DFT results

| Crystal | System | Theory | Remark | Result |
|---|---|---|---|---|
| pair of neutral As and Lu atoms in vacuum | lowest-energy state found, separate α and β spatial orbitals | scalar-relativistic r2SCAN | - | net number of unpaired spins (0.8 Å apart) 2; net number of unpaired spins (0.9 Å apart) 2; net number of unpaired spins (1 Å apart) 2; net number of unpaired spins (1.1 Å apart) 2; net number of unpaired spins (1.2 Å apart) 2; net number of unpaired spins (1.3 Å apart) 0.00 |
| an isolated pair of neutral H and Ar atoms | lowest electronic state found, spin-unrestricted | scalar-relativistic r2SCAN | - | net number of unpaired spins (2 Å apart) 1; net number of unpaired spins (2.2 Å apart) 1; net number of unpaired spins (2.4 Å apart) 1; net number of unpaired spins (2.6 Å apart) 1 |
| pair of neutral Cr and Se atoms in vacuum | lowest-energy state found, separate α and β spatial orbitals | scalar-relativistic r2SCAN | - | net number of unpaired spins (1.2 Å apart) 6; net number of unpaired spins (1.3 Å apart) 2; net number of unpaired spins (1.4 Å apart) 2; net number of unpaired spins (1.5 Å apart) 4; net number of unpaired spins (1.6 Å apart) 4; net number of unpaired spins (1.8 Å apart) 4 |
| an isolated pair of neutral Cr and Zn atoms | lowest electronic state found, spin-unrestricted | scalar-relativistic Hartree-Fock | unlike r2SCAN's | net number of unpaired spins (0.5 Å apart) 4; net number of unpaired spins (0.6 Å apart) 4; net number of unpaired spins (1 Å apart) 4; net number of unpaired spins (1.1 Å apart) 6; net number of unpaired spins (1.2 Å apart) 6; net number of unpaired spins (1.3 Å apart) 6 |
| pair of neutral K and In atoms in vacuum | lowest-energy state found, separate α and β spatial orbitals | scalar-relativistic r2SCAN | - | net number of unpaired spins (1.2 Å apart) 2; net number of unpaired spins (1.3 Å apart) 2; net number of unpaired spins (1.4 Å apart) 2; net number of unpaired spins (1.5 Å apart) 2; net number of unpaired spins (1.6 Å apart) 2; net number of unpaired spins (1.8 Å apart) 2 |
| an isolated pair of neutral C and Ar atoms | lowest electronic state found, spin-unrestricted | scalar-relativistic PBE0 | unlike r2SCAN's | net number of unpaired spins (0.1 Å apart) 2 |
| pair of neutral Mo and Rh atoms in vacuum | lowest-energy state found, separate α and β spatial orbitals | scalar-relativistic r2SCAN | - | net number of unpaired spins (0.3 Å apart) 1; net number of unpaired spins (0.35 Å apart) 3; net number of unpaired spins (0.4 Å apart) 1; net number of unpaired spins (0.5 Å apart) 3; net number of unpaired spins (0.6 Å apart) 5; net number of unpaired spins (0.8 Å apart) 3 |
| pair of neutral Fe and Cs atoms in vacuum | lowest-energy state found, separate α and β spatial orbitals | scalar-relativistic r2SCAN | - | net number of unpaired spins (2.2 Å apart) 3; net number of unpaired spins (2.4 Å apart) 3; net number of unpaired spins (2.6 Å apart) 3 |
| pair of neutral Kr and Ba atoms in vacuum | lowest-energy state found, separate α and β spatial orbitals | scalar-relativistic Hartree-Fock | unlike r2SCAN's | net number of unpaired spins (1.1 Å apart) 2; net number of unpaired spins (1.2 Å apart) 4; net number of unpaired spins (1.3 Å apart) 4; net number of unpaired spins (1.6 Å apart) 0.00 |
| pair of neutral Cu and Sr atoms in vacuum | lowest-energy state found, separate α and β spatial orbitals | scalar-relativistic r2SCAN | - | net number of unpaired spins (2 Å apart) 1; net number of unpaired spins (2.2 Å apart) 1; net number of unpaired spins (2.4 Å apart) 1 |
| pair of neutral C and Zr atoms in vacuum | lowest-energy state found, separate α and β spatial orbitals | scalar-relativistic r2SCAN | - | net number of unpaired spins (1.2 Å apart) 0.00; net number of unpaired spins (1.3 Å apart) 0.00; net number of unpaired spins (1.4 Å apart) 0.00 |
| pair of neutral C and Fe atoms in vacuum | lowest-energy state found, separate α and β spatial orbitals | scalar-relativistic r2SCAN | - | net number of unpaired spins (0.1 Å apart) 2; net number of unpaired spins (0.125 Å apart) 2; net number of unpaired spins (0.15 Å apart) 2; net number of unpaired spins (0.2 Å apart) 2; net number of unpaired spins (0.25 Å apart) 0.00; net number of unpaired spins (0.3 Å apart) 0.00 |
| pair of neutral C and Sr atoms in vacuum | lowest-energy state found, separate α and β spatial orbitals | scalar-relativistic CCSD(T) | unlike r2SCAN's | net number of unpaired spins (1.8 Å apart) 0.00 |
| isolated neutral Na–Na atom pair | lowest-energy state found, separate α and β spatial orbitals | scalar-relativistic r2SCAN | - | net number of unpaired spins (2.6 Å apart) 0.00 |
| pair of neutral Hf and Os atoms in vacuum | lowest-energy state found, separate α and β spatial orbitals | scalar-relativistic Hartree-Fock | unlike r2SCAN's | net number of unpaired spins (0.8 Å apart) 0.00; net number of unpaired spins (2 Å apart) 2 |
| pair of neutral Ru and W atoms in vacuum | lowest-energy state found, separate α and β spatial orbitals | scalar-relativistic r2SCAN | spin-contaminated, so the true ground state's may differ | net number of unpaired spins (0.4 Å apart) 0.00; net number of unpaired spins (0.8 Å apart) 2; net number of unpaired spins (0.9 Å apart) 2; net number of unpaired spins (1.1 Å apart) 2 |
| pair of neutral Cu and Os atoms in vacuum | lowest-energy state found, separate α and β spatial orbitals | scalar-relativistic MP2 | less sure, as one determinant describes the pair poorly; unlike r2SCAN's | net number of unpaired spins (1.6 Å apart) 5 |
| pair of neutral Li and Fe atoms in vacuum | lowest-energy state found, separate α and β spatial orbitals | scalar-relativistic r2SCAN | - | net number of unpaired spins (0.3 Å apart) 1; net number of unpaired spins (0.35 Å apart) 1; net number of unpaired spins (0.4 Å apart) 1; net number of unpaired spins (0.45 Å apart) 1; net number of unpaired spins (0.5 Å apart) 1; net number of unpaired spins (0.6 Å apart) 1 |
| pair of neutral Y and W atoms in vacuum | lowest-energy state found, separate α and β spatial orbitals | scalar-relativistic r2SCAN | - | net number of unpaired spins (1.4 Å apart) 1; net number of unpaired spins (1.5 Å apart) 1; net number of unpaired spins (1.6 Å apart) 1; net number of unpaired spins (2 Å apart) 3 |
| pair of neutral B and Ge atoms in vacuum | lowest-energy state found, separate α and β spatial orbitals | scalar-relativistic Hartree-Fock | unlike r2SCAN's | net number of unpaired spins (1.4 Å apart) 3; net number of unpaired spins (1.5 Å apart) 3 |
| pair of neutral Ge and Re atoms in vacuum | lowest-energy state found, separate α and β spatial orbitals | scalar-relativistic r2SCAN | - | net number of unpaired spins (1.4 Å apart) 3; net number of unpaired spins (1.5 Å apart) 3; net number of unpaired spins (1.6 Å apart) 3; net number of unpaired spins (1.8 Å apart) 3; net number of unpaired spins (2 Å apart) 3 |
| pair of neutral Sc and Kr atoms in vacuum | lowest-energy state found, separate α and β spatial orbitals | scalar-relativistic r2SCAN | spin-contaminated, so the true ground state's may differ | net number of unpaired spins (2.2 Å apart) 1; net number of unpaired spins (2.4 Å apart) 1; net number of unpaired spins (2.6 Å apart) 1; net number of unpaired spins (2.8 Å apart) 1; net number of unpaired spins (3 Å apart) 1; net number of unpaired spins (3.25 Å apart) 1 |
| an isolated pair of neutral K and Cr atoms | lowest electronic state found, spin-unrestricted | scalar-relativistic r2SCAN | - | net number of unpaired spins (1.1 Å apart) 3; net number of unpaired spins (1.2 Å apart) 3; net number of unpaired spins (1.3 Å apart) 3; net number of unpaired spins (1.4 Å apart) 3; net number of unpaired spins (1.5 Å apart) 5; net number of unpaired spins (1.6 Å apart) 5 |
| pair of neutral Al and Mo atoms in vacuum | lowest-energy state found, separate α and β spatial orbitals | scalar-relativistic r2SCAN | - | net number of unpaired spins (2 Å apart) 5 |
| pair of neutral Sr and Xe atoms in vacuum | lowest-energy state found, separate α and β spatial orbitals | scalar-relativistic r2SCAN | - | net number of unpaired spins (4.4 Å apart) 0.00 |
| pair of neutral Mg and Cs atoms in vacuum | lowest-energy state found, separate α and β spatial orbitals | scalar-relativistic LDA | unlike r2SCAN's | net number of unpaired spins (0.9 Å apart) 1 |
| an isolated pair of neutral Al and Y atoms | lowest electronic state found, spin-unrestricted | scalar-relativistic LDA | unlike r2SCAN's | net number of unpaired spins (2.2 Å apart) 4 |
| isolated neutral Mn–Mn atom pair | lowest-energy state found, separate α and β spatial orbitals | scalar-relativistic r2SCAN | spin-contaminated, so the true ground state's may differ | net number of unpaired spins (0.2 Å apart) 0.00; net number of unpaired spins (0.25 Å apart) 0.00; net number of unpaired spins (0.3 Å apart) 0.00; net number of unpaired spins (1.6 Å apart) 0.00; net number of unpaired spins (1.8 Å apart) 2; net number of unpaired spins (2 Å apart) 2 |
| pair of neutral Ga and Ta atoms in vacuum | lowest-energy state found, separate α and β spatial orbitals | scalar-relativistic r2SCAN | - | net number of unpaired spins (2.4 Å apart) 4 |
| an isolated pair of neutral He and Ta atoms | lowest electronic state found, spin-unrestricted | scalar-relativistic r2SCAN | - | net number of unpaired spins (0.1 Å apart) 5; net number of unpaired spins (0.125 Å apart) 5; net number of unpaired spins (0.15 Å apart) 5; net number of unpaired spins (0.2 Å apart) 5; net number of unpaired spins (0.25 Å apart) 5; net number of unpaired spins (0.3 Å apart) 5 |
| pair of neutral Se and Bi atoms in vacuum | lowest-energy state found, separate α and β spatial orbitals | scalar-relativistic Hartree-Fock | unlike r2SCAN's | net number of unpaired spins (0.5 Å apart) 5; net number of unpaired spins (0.6 Å apart) 5; net number of unpaired spins (0.7 Å apart) 1 |
| pair of neutral Y and Ta atoms in vacuum | lowest-energy state found, separate α and β spatial orbitals | scalar-relativistic ωB97M-V | unlike r2SCAN's | net number of unpaired spins (0.9 Å apart) 0.00; net number of unpaired spins (1.4 Å apart) 2; net number of unpaired spins (1.5 Å apart) 2; net number of unpaired spins (1.6 Å apart) 2; net number of unpaired spins (1.8 Å apart) 2 |